Simulation summary

## Zr8ON2 [C2/m]
r²SCAN results
crystal elongation from the Wulff construction: 1.02
flatness of the equilibrium crystal shape: 1.066
dominant facet family's share of the equilibrium crystal shape (ECS) area: 15 %
weighted surface energy of the Wulff shape: 1.94 J/m^2
formation energy of a 5 nm nanoparticle: -1.034 eV/atom
sphericity of the Wulff shape: 0.96

## trigonal Sn$_3$Te$_2$Se [P$\bar{3}$m1, #164]
r2SCAN+rVV10 results
crystal elongation from the Wulff construction: 1.04
flatness of the equilibrium crystal shape: 1
dominant facet family's share of the equilibrium crystal shape (ECS) area: 34 %
weighted surface energy of the Wulff shape: 0.355 J/m^2
formation energy of a 5 nm nanoparticle: -0.246 eV/atom
sphericity of the Wulff shape: 0.96

## CdCo2O4 [Fd-3m]
r2SCAN+rVV10 results
crystal elongation from the Wulff construction: 1
flatness of the equilibrium crystal shape: 1
weighted surface energy of the Wulff shape: 1.947 J/m^2
formation energy of a 5 nm nanoparticle: -1.206 eV/atom
sphericity of the Wulff shape: 0.95

## trigonal LiEuCu$_2$P$_2$ [P$\bar{3}$m1, #164]
r²SCAN results
crystal elongation from the Wulff construction: 1
flatness of the equilibrium crystal shape: 1.35
dominant facet family's share of the equilibrium crystal shape (ECS) area: 43 %
weighted surface energy of the Wulff shape: 0.81 J/m^2
formation energy of a 5 nm nanoparticle: -0.695 eV/atom
sphericity of the Wulff shape: 0.88

## hexagonal MnFe$_6$Ge$_6$ [P6/mmm, #191]
r²SCAN results
crystal elongation from the Wulff construction: 1
flatness of the equilibrium crystal shape: 1.03
dominant facet family's share of the equilibrium crystal shape (ECS) area: 36 %
weighted surface energy of the Wulff shape: 1.28 J/m^2
formation energy of a 5 nm nanoparticle: 0.099 eV/atom
sphericity of the Wulff shape: 0.95

## monoclinic Ti$_4$V$_3$ [P2$_1$/m, #11]
r²SCAN results
crystal elongation from the Wulff construction: 1.03
flatness of the equilibrium crystal shape: 1.02
dominant facet family's share of the equilibrium crystal shape (ECS) area: 19.8 %
weighted surface energy of the Wulff shape: 2.10 J/m^2
formation energy of a 5 nm nanoparticle: 0.264 eV/atom
sphericity of the Wulff shape: 0.96

## hexagonal HfNiAl [P$\bar{6}$2m, #189]
r2SCAN+rVV10 results
crystal elongation from the Wulff construction: 1
flatness of the equilibrium crystal shape: 1.06
dominant facet family's share of the equilibrium crystal shape (ECS) area: 44.5 %
weighted surface energy of the Wulff shape: 2.43 J/m^2
formation energy of a 5 nm nanoparticle: -0.383 eV/atom
sphericity of the Wulff shape: 0.97

## Bi3Se4 [R-3m]
r2SCAN+D4 results
remark: with most of the surface rearranged
crystal elongation from the Wulff construction: 1
flatness of the equilibrium crystal shape: 1.76
dominant facet family's share of the equilibrium crystal shape (ECS) area: 59 %
weighted surface energy of the Wulff shape: 0.18 J/m^2
formation energy of a 5 nm nanoparticle: -0.291 eV/atom

## orthorhombic CrSeBr [Pmmn, #59]
r2SCAN+rVV10 results
crystal elongation from the Wulff construction: 1.89
flatness of the equilibrium crystal shape: 3.37
dominant facet family's share of the equilibrium crystal shape (ECS) area: 63 %
weighted surface energy of the Wulff shape: 0.29 J/m^2
formation energy of a 5 nm nanoparticle: -0.863 eV/atom
sphericity of the Wulff shape: 0.645

## orthorhombic Sr$_3$Pd$_3$Sn [Cmcm, #63]
r2SCAN+rVV10 results
crystal elongation from the Wulff construction: 1.08
flatness of the equilibrium crystal shape: 1.067
dominant facet family's share of the equilibrium crystal shape (ECS) area: 27 %
weighted surface energy of the Wulff shape: 0.85 J/m^2
formation energy of a 5 nm nanoparticle: -0.505 eV/atom
sphericity of the Wulff shape: 0.95

## tetragonal Zr$_2$Ni$_2$Pd [P4/mbm, #127]
r²SCAN results
crystal elongation from the Wulff construction: 1
flatness of the equilibrium crystal shape: 1.07
weighted surface energy of the Wulff shape: 1.91 J/m^2
formation energy of a 5 nm nanoparticle: -0.326 eV/atom
sphericity of the Wulff shape: 0.96

## tetragonal Sc$_4$Co$_3$Cu [P4/mmm, #123]
r2SCAN+rVV10 results
crystal elongation from the Wulff construction: 1
flatness of the equilibrium crystal shape: 1.14
weighted surface energy of the Wulff shape: 1.965 J/m^2
formation energy of a 5 nm nanoparticle: -0.050 eV/atom
sphericity of the Wulff shape: 0.95

## tetragonal ordered Cd$_{0.5}$Zn$_{0.5}$Se [P$\bar{4}$m2, #115]
r2SCAN+rVV10 results
crystal elongation from the Wulff construction: 1
flatness of the equilibrium crystal shape: 1.02
dominant facet family's share of the equilibrium crystal shape (ECS) area: 67 %
weighted surface energy of the Wulff shape: 0.50 J/m^2
formation energy of a 5 nm nanoparticle: -0.659 eV/atom
sphericity of the Wulff shape: 0.91

## Y2Ti2Co15 [R-3m]
r²SCAN results
crystal elongation from the Wulff construction: 1
flatness of the equilibrium crystal shape: 1.02
dominant facet family's share of the equilibrium crystal shape (ECS) area: 27 %
weighted surface energy of the Wulff shape: 2.14 J/m^2
formation energy of a 5 nm nanoparticle: 0.090 eV/atom
sphericity of the Wulff shape: 0.97

## wolframite-type NiMoO$_4$
r2SCAN+U results
crystal elongation from the Wulff construction: 1.197
flatness of the equilibrium crystal shape: 1.16
dominant facet family's share of the equilibrium crystal shape (ECS) area: 26 %
weighted surface energy of the Wulff shape: 0.81 J/m^2
formation energy of a 5 nm nanoparticle: -1.673 eV/atom
sphericity of the Wulff shape: 0.92

## rhombohedral ScTiN$_2$ [R$\bar{3}$m, #166]
r²SCAN results
crystal elongation from the Wulff construction: 1.01
flatness of the equilibrium crystal shape: 1
dominant facet family's share of the equilibrium crystal shape (ECS) area: 100 %
weighted surface energy of the Wulff shape: 1.407 J/m^2
formation energy of a 5 nm nanoparticle: -1.931 eV/atom
sphericity of the Wulff shape: 0.81

## tetragonal CrNi$_6$Zn [P4/mmm, #123]
r²SCAN results
crystal elongation from the Wulff construction: 1
flatness of the equilibrium crystal shape: 1.05
weighted surface energy of the Wulff shape: 2.23 J/m^2
formation energy of a 5 nm nanoparticle: 0.133 eV/atom
sphericity of the Wulff shape: 0.94
{001} Wulff area fraction: 10.7 %

## monoclinic CaThNb$_2$O$_8$ [C2, #5]
r²SCAN results
crystal elongation from the Wulff construction: 1.047
flatness of the equilibrium crystal shape: 1.08
sphericity of the Wulff shape: 0.94

## rhombohedral Sc$_2$SiTe [R$\bar{3}$m, #166]
r²SCAN results
crystal elongation from the Wulff construction: 1
flatness of the equilibrium crystal shape: 1.02
dominant facet family's share of the equilibrium crystal shape (ECS) area: 94 %
weighted surface energy of the Wulff shape: 0.686 J/m^2
formation energy of a 5 nm nanoparticle: -0.925 eV/atom
sphericity of the Wulff shape: 0.82

## cubic Ni$_7$Pt [Fm$\bar{3}$m, #225]
r²SCAN results
crystal elongation from the Wulff construction: 1
flatness of the equilibrium crystal shape: 1
weighted surface energy of the Wulff shape: 2.124 J/m^2
formation energy of a 5 nm nanoparticle: 0.157 eV/atom
sphericity of the Wulff shape: 0.93

## orthorhombic La$_5$TcSn$_2$ [Pnma, #62]
r2SCAN+rVV10 results
crystal elongation from the Wulff construction: 1.06
flatness of the equilibrium crystal shape: 1.122
dominant facet family's share of the equilibrium crystal shape (ECS) area: 28 %
weighted surface energy of the Wulff shape: 0.96 J/m^2
formation energy of a 5 nm nanoparticle: -0.384 eV/atom
sphericity of the Wulff shape: 0.95

## monoclinic Bi$_2$ZnO$_4$ [C2/m, #12]
r2SCAN+rVV10 results
crystal elongation from the Wulff construction: 1.038
flatness of the equilibrium crystal shape: 1.53
dominant facet family's share of the equilibrium crystal shape (ECS) area: 39 %
weighted surface energy of the Wulff shape: 0.51 J/m^2
formation energy of a 5 nm nanoparticle: -1.313 eV/atom
sphericity of the Wulff shape: 0.84

## monoclinic Tm$_2$CoSi$_2$ [C2/m, #12]
r²SCAN results
crystal elongation from the Wulff construction: 1.24
flatness of the equilibrium crystal shape: 1.134
dominant facet family's share of the equilibrium crystal shape (ECS) area: 24 %
weighted surface energy of the Wulff shape: 1.47 J/m^2
formation energy of a 5 nm nanoparticle: -0.589 eV/atom
sphericity of the Wulff shape: 0.92

## 1T-TiSe$_2$ [P$\bar{3}$m1, #164]
r2SCAN+D4 results
crystal elongation from the Wulff construction: 1
flatness of the equilibrium crystal shape: 3.58
dominant facet family's share of the equilibrium crystal shape (ECS) area: 63 %
weighted surface energy of the Wulff shape: 0.30 J/m^2
formation energy of a 5 nm nanoparticle: -1.236 eV/atom
sphericity of the Wulff shape: 0.71